DFT results

compound & space group & method & remark & magnetization M [μ_B/atom] & measured \\
\hline
Rb2MnCl4 & I4/mmm, no. 139 & r2SCAN+rVV10 & - & 0.0 & - \\
Li11V2O4F9 & R-3m, no. 166 & r2SCAN+U & the magnetic order is undecided & 0.0 & - \\
MoTc2Si & Fm-3m, no. 225 & r²SCAN & - & 0.0 & - \\
Ba2AuHgSb2 & P-6m2 & r2SCAN+rVV10 & - & 0.0 & - \\
LiCu2Ga & Fm-3m, no. 225 & r²SCAN & - & 0.0 & - \\
Na2HgSn & Cmcm & r2SCAN+rVV10 & - & 0.0 & - \\
BaPtSi & P213, no. 198 & r²SCAN & - & 0.0 & - \\
Ta2ZnC & P63/mmc, no. 194 & r²SCAN & - & 0.0 & - \\
awaruite (FeNi3) & - & PBE & - & 1.2 & saturation moment per atom = 1.22 μB (single crystal, 300 K, atomically ordered, volume magnetization) \\
Sr4Pt4GeP3 & P-6m2 & r²SCAN & - & 0.0 & - \\
CsNb2Te4 & Pmm2, no. 25 & vdW-DF3-opt2 & - & 0.0 & - \\
K2SnGeH6 & Pm, no. 6 & r2SCAN+rVV10 & - & 0.0 & - \\